Within LAK on r2SCAN geometries, an In atom (bonded to 5 O; 3.70 Å from the defect) at interstitial H (charge -1; as a hydroxyl; nearest metals Ga at 2.4 Å, In at 2.8 Å, In at 3.0 Å, In at 3.1 Å and In at 3.1 Å) in a-InGaZnO (In:Ga:Zn = 10:1:1) (remark: such values missed their lab check, which had only other elements; a learned potential made the glass; metals trap two of the electrons, and in HSE06 such forms are almost never as stable as charge +1; includes a lasting rearrangement of the glass) is found to have a ¹¹⁵In C_Q of -158 MHz.
Within r²SCAN, an In atom (bonded to 6 O at 2.05 to 2.43 Å) (the higher in coupling of 2 such) in a-InGaZnO4 obtained at a quenching rate of 3 K ps⁻¹ (quenched sample no. 4, free of defects) (remark: such values missed their lab check, which had only other elements; a learned potential made the glass) is found to have a ¹¹⁵In C_Q of 304 MHz and an asymmetry parameter of the nuclear quadrupole interaction of 0.59.
Within r²SCAN, an In atom (bonded to 5 O at 2.04 to 2.33 Å) in a-InGaZnO (In:Ga:Zn = 2:1:1) (quenched sample no. 4, free of defects) (remark: such values missed their lab check, which had only other elements; a learned potential made the glass) is found to have a ¹¹⁵In C_Q of 200 MHz and an asymmetry parameter of the nuclear quadrupole interaction of 0.77.
An In atom (bonded to 6 O at 2.12 to 2.55 Å) in amorphous oxide of In and Ga in the atomic ratio 1:1 (quenched sample no. 1, free of defects) was studied in HSE06 on r2SCAN geometries (remark: such values missed their lab check, which had only other elements; a learned potential made the glass), where its ¹¹⁵In C_Q equals -211 MHz.
An In atom (bonded to 6 O at 2.10 to 2.30 Å) (the higher in coupling of 2 such) in amorphous In2O3 (defect-free, quenched sample 1) was studied in HSE06 on r2SCAN geometries (remark: such values missed their lab check, which had only other elements; a learned potential made the glass), where its ¹¹⁵In C_Q equals 190 MHz.
Within LAK on r2SCAN geometries, an In atom (bonded to 5 O and 1 H; to 6 O without the defect; 1.92 Å from the defect) at an O vacancy holding one H (charge +1; as H on metal; the missing O was bonded to 2 In and 1 Ga; nearest metals Ga at 1.6 Å, In at 2.1 Å, In at 2.9 Å, In at 3.1 Å and Ga at 3.2 Å) in a-InGaZnO (In:Ga:Zn = 4:2:3) (remark: such values missed their lab check, which had only other elements; a learned potential made the glass) is found to have a ¹¹⁵In C_Q of -258 MHz.
An In atom (bonded to 5 O; to 6 O without the defect; 2.62 Å from the defect) at an O vacancy (charge +2; the missing O was bonded to 2 In and 2 Zn; nearest metals Zn at 2.3 Å, In at 2.6 Å, Zn at 2.8 Å, In at 2.8 Å and Ga at 3.1 Å) in amorphous In-Ga-Zn oxide (In:Ga:Zn = 5:1:3) was studied in HSE06 on r2SCAN geometries (remark: such values missed their lab check, which had only other elements; a learned potential made the glass; includes a lasting rearrangement of the glass), where its ¹¹⁵In C_Q equals 217 MHz.
An In atom (bonded to 6 O; 3.76 Å from the defect) at interstitial H (charge -1; as H on metal; nearest metals In at 1.8 Å, In at 2.0 Å, Ga at 2.8 Å, In at 3.0 Å and Ga at 3.1 Å) in amorphous oxide of In and Ga in the atomic ratio 3:1 was studied in r²SCAN (remark: such values missed their lab check, which had only other elements; a learned potential made the glass; usually not the lowest form at this charge), where its ¹¹⁵In C_Q equals 119 MHz and its asymmetry parameter of the nuclear quadrupole interaction equals 0.84.
Within HSE06 on r2SCAN geometries, an In atom (bonded to 6 O; 2.78 Å from the defect) at interstitial H (charge -1; as H on metal; nearest metals In at 1.8 Å, Ga at 1.9 Å, In at 2.8 Å, In at 3.0 Å and In at 3.2 Å) in a-InGaZnO (In:Ga:Zn = 3:1:1) (remark: such values missed their lab check, which had only other elements; a learned potential made the glass; usually not the lowest form at this charge) is found to have a ¹¹⁵In C_Q of -268 MHz.
Within LAK on r2SCAN geometries, an In atom (bonded to 5 O; to 6 O without the defect; 2.43 Å from the defect) at an O vacancy holding one H (charge +1; as H on metal; the missing O was bonded to 2 In and 2 Zn; nearest metals Zn at 1.8 Å, In at 2.2 Å, In at 2.4 Å, Zn at 2.6 Å and Zn at 3.0 Å) in amorphous oxide of In and Zn in the atomic ratio 1:3 (remark: such values missed their lab check, which had only other elements; a learned potential made the glass) is found to have a ¹¹⁵In C_Q of -118 MHz.
Within r²SCAN, an In atom (bonded to 5 O; 3.32 Å from the defect) at interstitial H (charge -1; as H on metal; nearest metals Ga at 1.6 Å, In at 2.5 Å, Zn at 3.3 Å, Zn at 3.3 Å and In at 3.3 Å) in a-InGaZnO (In:Ga:Zn = 2:2:1) (remark: such values missed their lab check, which had only other elements; a learned potential made the glass; usually not the lowest form at this charge) is found to have a ¹¹⁵In C_Q of 99 MHz and an asymmetry parameter of the nuclear quadrupole interaction of 0.64.